Calculated properties

ZnNi2Ge (space group #225) ((111) top surface, current in that plane and perpendicular to [10-1], single crystal with fully diffuse surfaces) was studied in r2SCAN + a Boltzmann size-effect model (remark: not checked against measurements; its bulk resistivity comes from a calculation that missed its lab check), where its square-wire resistivity at 295 K (5 nm wide) equals 28.8 μΩ cm, its square-wire resistivity at 295 K (10 nm wide) equals 21.5 μΩ cm and its square-wire resistivity at 295 K (20 nm wide) equals 17.8 μΩ cm.
Within r2SCAN+rVV10, one Pt atom on a substrate-free 1T-HfS2 single layer with an isolated S vacancy in the upper atomic plane of S (where it lands from above, in a periodic sheet of 47 atoms) is found to have a highest filled level relative to the vacuum (on the atom's side) of -6.67 eV and a lowest empty level relative to the vacuum (on the atom's side) of -4.92 eV.